Simulation summary

a-InGaZnO₄:O_i, charge -2, as an oxide ion, with O bonded to Ga at 1.98 Å, Ga at 2.12 Å, In at 2.12 Å, In at 2.36 Å / DFT-r2SCAN (remark: a learned potential made the glass) / highest defect-mode frequency in the harmonic, fixed-host approximation 572 cm^-1 / Bader charge of that O -1.33 e
interstitial O in amorphous In-Ga-Zn oxide (In:Ga:Zn = 4:2:3), charge -2, as an oxide ion, with O bonded to Zn at 1.95 Å, In at 2.19 Å, In at 2.22 Å, In at 2.31 Å / DFT-r2SCAN (remark: a learned potential made the glass) / highest defect-mode frequency in the harmonic, fixed-host approximation 539 cm^-1 / Bader charge of that O -1.29 e
substitutional fluorine impurity (F_O) in amorphous In-Ga-Zn-O of composition In:Ga:Zn = 5:1:6, total charge +1, fluoride configuration, F forming a 1.86 Å bond to Ga and a 2.11 Å bond to In / DFT-r2SCAN (remark: a learned potential made the glass) / highest defect-mode frequency in the harmonic, fixed-host approximation 483 cm^-1 / Bader charge of that F -0.77 e
F on O's site in amorphous In-Ga oxide (In:Ga = 1:2), charge -1, as a fluoride ion, with two electrons trapped near it, with F bonded to In at 2.08 Å, Ga at 2.10 Å, In at 2.36 Å / DFT-r2SCAN (remark: a learned potential made the glass) / highest defect-mode frequency in the harmonic, fixed-host approximation 469 cm^-1 / Bader charge of that F -0.79 e
F-for-O substitution in amorphous In-Ga oxide with 2 In to every 1 Ga, charge -1, as a fluoride ion, with two electrons trapped near it, with F bonded to Ga at 1.84 Å, In at 2.26 Å / DFT-r2SCAN (remark: a learned potential made the glass; in a larger cell the conduction band may take its electrons) / highest defect-mode frequency in the harmonic, fixed-host approximation 502 cm^-1 / Bader charge of that F -0.81 e
fluorine interstitial defect in a-In-Zn-O, In/Zn = 2/1, net charge -1, twofold-coordinated fluoride, F–In distances 2.08 and 2.10 Å / DFT-r2SCAN (remark: a learned potential made the glass) / highest defect-mode frequency in the harmonic, fixed-host approximation 507 cm^-1 / Bader charge of that F -0.80 e
one added water molecule (whole or as two hydroxyls) in amorphous In-Ga oxide (In:Ga = 1:5), charge 0, as two hydroxyls, with O bonded to Ga at 1.96 Å, Ga at 2.25 Å, In at 2.31 Å, and O bonded to Ga at 1.91 Å, Ga at 1.96 Å / DFT-r2SCAN (remark: a learned potential made the glass) / highest defect-mode frequency in the harmonic, fixed-host approximation 3663 cm^-1 / ⟨q_Bader⟩ of those O atoms -1.29 e
F interstitial in 3:1:2 (In:Ga:Zn) amorphous In-Ga-Zn oxide, defect charge -1, fluoride anion with one Ga–F bond of 2.22 Å and two In–F bonds of 2.28 and 2.44 Å / DFT-r2SCAN (remark: a learned potential made the glass) / highest defect-mode frequency in the harmonic, fixed-host approximation 291 cm^-1 / Bader charge of that F -0.82 e
Cl interstitial in 3:2:1 (In:Ga:Zn) amorphous In-Ga-Zn oxide, charge -1, as a chloride ion, with Cl bonded to Zn at 2.29 Å, Ga at 2.57 Å / DFT-r2SCAN (remark: a learned potential made the glass) / highest defect-mode frequency in the harmonic, fixed-host approximation 276 cm^-1 / Bader charge of that Cl -0.66 e
substitutional fluorine impurity (F_O) in amorphous In-Ga-Zn-O of composition In:Ga:Zn = 1:4:1, charge -1, as a fluoride ion, with two electrons trapped near it, with F bonded to Ga at 1.92 Å, Zn at 2.08 Å / DFT-r2SCAN (remark: a learned potential made the glass; the ion has left its site, so it's more like an interstitial near a neutral vacancy) / highest defect-mode frequency in the harmonic, fixed-host approximation 415 cm^-1 / Bader charge of that F -0.80 e